- MnCrAsCl [P3m1, #156], at 4 GPa: GGA-PBE density of states within about 0.2 eV of the Fermi level 0.459 states/eV per atom, mean Fermi velocity 2.382 10⁵ m/s, spin polarisation near the Fermi level -12.09 %, largest spin moment on one atom 3.993 μB
- HfNbCN [R3m, #160], +3% uniaxial strain along [1-100]: WC density of states within about 0.2 eV of the Fermi level 0.344 states/eV per atom, mean Fermi velocity 6.476 10⁵ m/s
- KCuH2S2 [P-4m2, #115], at 8 GPa: PBE+D3(BJ) density of states within about 0.2 eV of the Fermi level 0.021 states/eV per atom
- KAu5 [P6/mmm, #191]: GGA-PBEsol (remark: doubtful) density of states within about 0.2 eV of the Fermi level 0.238 states/eV per atom
- RuAu4 [R-3m, #166], +1.5% biaxial strain in the (0001) plane: r²SCAN density of states within about 0.2 eV of the Fermi level 0.514 states/eV per atom, spin polarisation near the Fermi level -24.94 %, largest spin moment on one atom 1.475 μB
- Pt5CoSi2Ge [Pm, #6], +2% biaxial strain in the (001) plane, other dimensions held: GGA-PBEsol density of states within about 0.2 eV of the Fermi level 0.523 states/eV per atom, spin polarisation near the Fermi level -34.81 %, largest spin moment on one atom 0.573 μB, energy relative to the unstrained cell 14.67 meV/atom, mean in-plane stress, positive in tension 8.143 GPa
- CuZnS2 [P3m1, #156], +2% biaxial strain in the (0001) plane: WC density of states within about 0.2 eV of the Fermi level 0.483 states/eV per atom, mean Fermi velocity 3.849 10⁵ m/s
- NiFe [Pm-3m, #221]: GGA-PBEsol density of states within about 0.2 eV of the Fermi level 1.587 states/eV per atom, mean Fermi velocity 2.636 10⁵ m/s, spin polarisation near the Fermi level -78.69 %, largest spin moment on one atom 2.727 μB; vs measured: Fe0.5Ni0.5 (alloy, Fm-3m): ordered moment = 2.54 μB (single crystal, for Fe, 300 K, disordered, neutron scattering)
- Ti4VN5 [R-3m, #166], +1.5% biaxial strain in the (11-20) plane: r²SCAN density of states within about 0.2 eV of the Fermi level 0.472 states/eV per atom, energy relative to the unstrained cell 7.475 meV/atom, mean in-plane stress, positive in tension 8.912 GPa
- Sn2VSe3Te3 [P3m1]: GGA-PBE density of states within about 0.2 eV of the Fermi level 0.625 states/eV per atom, spin polarisation near the Fermi level 40.94 %, largest spin moment on one atom 1.509 μB
- WMn [Pm-3m, #221]: PW91 (remark: not the ground state) density of states within about 0.2 eV of the Fermi level 1.498 states/eV per atom, mean Fermi velocity 2.939 10⁵ m/s, spin polarisation near the Fermi level 49.41 %, largest spin moment on one atom 0.487 μB
- In2AlNSb2 [I-4m2], -1% biaxial strain in the (001) plane: LAK density of states within about 0.2 eV of the Fermi level 0.184 states/eV per atom, energy relative to the unstrained cell 1.732 meV/atom, mean in-plane stress, positive in tension -0.809 GPa
- Ta2SiGe [Pmmm]: r²SCAN density of states within about 0.2 eV of the Fermi level 0.412 states/eV per atom, mean Fermi velocity 7.907 10⁵ m/s
- ThB6 [Pm-3m], +1.6% biaxial strain in the (001) plane: optB86b-vdW density of states within about 0.2 eV of the Fermi level 0.239 states/eV per atom
- Zr5Al2C3 [R-3m], -1.6% biaxial strain in the (11-20) plane: GGA-PBEsol density of states within about 0.2 eV of the Fermi level 0.313 states/eV per atom, energy relative to the unstrained cell 8.192 meV/atom, mean in-plane stress, positive in tension -5.188 GPa
- SiGe [P63/mmc]: revPBE density of states within about 0.2 eV of the Fermi level 0.372 states/eV per atom, mean Fermi velocity 11.37 10⁵ m/s, energy relative to the P-3m1 structure 328.2 meV/atom
- HfSnS4 [C2/m, #12]: rev-vdW-DF2 (remark: doubtful) density of states within about 0.2 eV of the Fermi level 0.088 states/eV per atom
- PdCo4 [I4/mmm, #139]: GGA-PBEsol (remark: doubtful) density of states within about 0.2 eV of the Fermi level 1.083 states/eV per atom
- LuPdIn [P-62m, #189]: GGA-PBE density of states within about 0.2 eV of the Fermi level 0.628 states/eV per atom
- NiCuAl [I4mm, #107]: GGA-PBE density of states within about 0.2 eV of the Fermi level 0.441 states/eV per atom, mean Fermi velocity 6.664 10⁵ m/s
- La2Sn [P63/mmc, #194], on the lattice of La2Pb: PBEsol+SOC density of states within about 0.2 eV of the Fermi level 1.787 states/eV per atom
- Se [Pm-3m, #221], at 1 GPa: LDA density of states within about 0.2 eV of the Fermi level 0.493 states/eV per atom, mean Fermi velocity 16.02 10⁵ m/s
- rock-salt HfN: AM05 density of states within about 0.2 eV of the Fermi level 0.300 states/eV per atom, mean Fermi velocity 11.05 10⁵ m/s
- PbSiGe2 [P-4m2, #115], -0.5% uniaxial strain along [110]: PW91 (remark: doubtful) density of states within about 0.2 eV of the Fermi level 0.083 states/eV per atom